* LiCu2F5 (space group Cmcm, #63), (001) slab, 14.6 Å thin film: r2SCAN conduction band minimum below the vacuum level 6.91 eV
* aluminum nitride (AlN) (space group F-43m, #216), (110) slab, 18.6 Å thin film: r²SCAN+rVV10 conduction band minimum below the vacuum level 2.58 eV; vs measured: AlN (wurtzite, P63mc): electron affinity = 1.9 eV (298 K)
* manganese molybdate (MnMoO4) (space group P2/c, #13), (001) slab, 4.7 Å thin film: PBE (remark: not the ground state) conduction band minimum below the vacuum level 4.97 eV
* rock-salt barium sulfide (space group Fm-3m, #225), (110) slab, 9.1 Å thin film: HSE06 conduction band minimum below the vacuum level 1.43 eV; vs measured: BaS (cubic, Fm-3m): electron affinity = 0.84 eV (800 K)
* In3Al3P3Sb2As (space group P31m, #157), (10-10) slab, 18.9 Å thin film: r2SCAN conduction band minimum below the vacuum level 3.95 eV
* 1T-SnSSe, ultrathin sheet, 2L: PBE+D3 (remark: doubtful) conduction band minimum below the vacuum level 5.42 eV
* TaNbO5 (space group Pmn21, #31), (100) slab, 5.8 Å thin film: PBE+rVV10L conduction band minimum below the vacuum level 3.93 eV
* InAl2P3, (010) film, about 12 Å thick ({110} on the underlying cubic axes): LAK conduction band minimum below the vacuum level 4.23 eV
* sodium tetrathiostannate (Na4SnS4) (space group P-421c, #114), (001) slab, 14.0 Å thin film: WC conduction band minimum below the vacuum level 3.70 eV
* SnPtS2Se2 (space group Pm, #6), ultrathin sheet, 1-layer: PBE+D3(BJ) (remark: doubtful) conduction band minimum below the vacuum level 4.96 eV
* ordered GeSe0.5Te0.5 (space group Cm, #8), (010) slab, 12.1 Å thin film: HSE06@PBE conduction band minimum below the vacuum level 3.98 eV
* CaPbF4 (space group P21/m, #11), (010) slab, 7.5 Å thin film: HSE06@PBE conduction band minimum below the vacuum level 1.61 eV
* Al3PAs2 (space group I-4m2), (100) surface, 5.9 Å film: HSE06 conduction band minimum below the vacuum level 4.97 eV
* ordered Hf0.25Zr0.75S2 (space group P-3m1, #164), ultrathin sheet, 1-layer: LDA conduction band minimum below the vacuum level 5.58 eV
* Li2SnN2 (space group P-3m1, #164), (11-20) slab, 4.9 Å thin film: revPBE+D3(BJ) conduction band minimum below the vacuum level 3.64 eV
* ordered Hg0.5Zn0.5Se (space group R3m, #160), (11-20) slab, 6.3 Å thin film: PBE conduction band minimum below the vacuum level 4.41 eV
* AsSbSTe2, ultrathin sheet, +1.5% in-plane biaxial strain: HSE06@PBE (remark: doubtful) conduction band minimum below the vacuum level 4.71 eV
* SnO (space group Pmn21), sheet, 2 layers: optB88-vdW conduction band minimum below the vacuum level 3.31 eV; vs measured: SnO (P4/nmm): electron affinity = 3.8 eV (printed film about 4 nm thick, UPS)
* HgZnS2 (space group R3m), (11-20) surface, 4.0 Å film: HSE06@PBE conduction band minimum below the vacuum level 3.69 eV
* WSTe (space group P-3m1, #164), ultrathin sheet, 5L: PBE (remark: doubtful) conduction band minimum below the vacuum level 4.68 eV
* t-zirconia, (100) slab, 5.4 Å thin film: HSE06@PBE conduction band minimum below the vacuum level 1.47 eV; vs measured: ZrO2 (phase not stated): electron affinity = 2.07 eV
* ordered InSe0.5S0.5 (space group R3m, #160), ultrathin sheet, 1-layer: PBE+D3(BJ) (remark: doubtful) conduction band minimum below the vacuum level 4.54 eV
* YSc2AlN4 (space group C2/m, #12), (010) slab, 8.0 Å thin film: PBE conduction band minimum below the vacuum level 2.42 eV
* ordered SnS0.5Se0.5 (space group R-3m, #166), (11-20) slab, 4.2 Å thin film: HSE06 conduction band minimum below the vacuum level 3.41 eV
* Ga3AlP3As (space group Cm), (010) surface, 7.9 Å film: PBE conduction band minimum below the vacuum level 4.09 eV
* silicon (Si), (110) slab, d_slab = 17.4 Å, hydrogen termination: HSE06 conduction band minimum below the vacuum level 3.53 eV
* In3P2As (space group P3m1, #156), (11-20) slab, 4.2 Å thin film: r2SCAN conduction band minimum below the vacuum level 3.49 eV
* SbGa2P2As (space group Imm2), (100) surface, 5.9 Å film: PBE conduction band minimum below the vacuum level 4.80 eV
* ordered Sc0.75Al0.25N (space group R-3m, #166), (11-20) slab, 7.8 Å thin film: HSE06 conduction band minimum below the vacuum level 2.59 eV
* BiSbSe3 (space group Pnma), (100) surface, 11.6 Å film: HSE06 conduction band minimum below the vacuum level 4.25 eV
* calcium chloride (CaCl2) (space group Fm-3m, #225), (110) slab, 9.4 Å thin film: PBE conduction band minimum below the vacuum level 1.85 eV
* boron phosphide (BP), O incorporated on the P sublattice (O_P) in a sheet, 1 of 16 replaced: r2SCAN conduction band minimum below the vacuum level 4.05 eV